Simulation summary

a-InGaZnO4 at a low density of 5.53 g/cm³, O atom (bonded to 3 In; 2.88 Å from the defect) at interstitial H (charge -1; as H on metal; nearest metals In at 1.8 Å, In at 2.3 Å, Ga at 3.2 Å, Zn at 3.5 Å and Ga at 3.5 Å); DFT-r2SCAN (remark: such values missed their lab check; a learned potential made the glass; usually not the lowest form at this charge); quadrupole coupling C_Q of ¹⁷O: 5.27 MHz; field-gradient asymmetry η: 0.13